Calculated properties

Formula  Symmetry  System  experiment  Theory  Remark  Highest-frequency Γ mode without LO–TO splitting [1/cm]
Ti$_3$Mo$_3$RhCu  R3  -  -  PET-MAD-S 1.6 (machine-learned potential)  without LO-TO splitting  315
MgHgZn$_3$Te$_5$  R3m  -  -  MACE-MPA-0 (machine-learned potential)  without LO-TO splitting  253
Y$_2$Se$_3$ (diyttrium triselenide)  P$\bar{3}$m1  -  -  GGA-PBEsol  without LO-TO splitting  206
ScTiPd$_2$  P4/mmm  -  -  GGA-PBEsol  without LO-TO splitting  264
SrCuFeB$_2$  I$\bar{4}$m2  -  -  r2SCAN meta-GGA  without LO-TO splitting  620
Mn$_8$SeTe$_7$  P3m1  -  -  GGA-PBEsol  not the ground state; without LO-TO splitting  216
CsCuTe  P$\bar{6}$m2  -  -  r2SCAN meta-GGA  without LO-TO splitting  169
Ga$_4$PAsSb$_2$  P$\bar{4}$m2  -  -  WC  without LO-TO splitting  328
V$_2$NiSi$_2$  Immm  -  -  SevenNet-0 (machine-learned potential)  without LO-TO splitting  482
Si$_3$C  Imm2  (001)-plane biaxial strain: -3%  -  Tersoff (force field)  without LO-TO splitting  1401
D022 tantalum trialuminide  I4/mmm  -  -  PBEsol+SOC  without LO-TO splitting  360
Cu$_2$O (red copper oxide)  Pn$\bar{3}$m  -  highest zone-centre phonon 79 meV (Γ4- (Γ15-) mode)  r2SCAN meta-GGA  without LO-TO splitting  646
KSbTe$_2$  R3m  -  -  GGA-PBEsol  without LO-TO splitting  158
InGa$_3$P$_2$Sb$_2$  R3m  -  -  GGA-PBEsol  without LO-TO splitting  350
LaCoP  I4$_1$md  lattice parameters set to LaRhP values  -  PET-OMat-S (machine-learned potential)  without LO-TO splitting  258
Nb$_2$Ga  I4/mmm  -  -  PBEsol+SOC  without LO-TO splitting  211
Be5Sc  P6/mmm  -  -  PET-OMAD-S (machine-learned potential)  without LO-TO splitting  686
YCuZn  C2/m  -  -  GGA-PBEsol  without LO-TO splitting  201
Pb$_4$CdSTe$_4$  R3m  sheared by +2.4% between the [11$\bar{2}$0] and [1$\bar{1}$00] axes  -  HSE06 hybrid DFT  without LO-TO splitting  194
COSe  R3m  -  -  optPBE-vdW  without LO-TO splitting  1940
SrHgIn2Ge  I4mm  -  -  r2SCAN meta-GGA  without LO-TO splitting  185
HfZrMo$_4$  F$\bar{4}$3m  -  -  r2SCAN meta-GGA  without LO-TO splitting  327
TaMo$_2$CN$_2$  Cm  -  -  GGA-PBEsol  without LO-TO splitting  690
Ca$_2$SrZr$_2$O$_7$  I4/mmm  -  -  r2SCAN+D3(BJ)  without LO-TO splitting  758
Sr4BaS5  I4/mmm  -  -  PET-OMAD-S (machine-learned potential)  without LO-TO splitting  263
LuGaCO  R-3m  -  -  SevenNet-l3i5+D3(BJ) (machine-learned potential)  without LO-TO splitting  617
Ba$_4$O$_3$  P$\bar{4}$3m  (111)-plane biaxial strain: +2.4%  -  MACE-MPA-0 (machine-learned potential)  without LO-TO splitting  289
Zr3Se4Te2  P-3m1  -  -  r2SCAN+D3(BJ)  without LO-TO splitting  254
Na$_2$NiO$_2$  R$\bar{3}$m  -  -  SevenNet-0 (machine-learned potential)  without LO-TO splitting  398
Heusler ZrPd2Al  Fm-3m  +3% biaxial strain in the (001) plane  -  EAM (force field)  without LO-TO splitting  225
Ge$_2$S$_3$Te  P3m1  -  -  r2SCAN+rVV10  without LO-TO splitting  394
TaAl  Cmcm  -  -  PET-OMAD-S (machine-learned potential)  without LO-TO splitting  410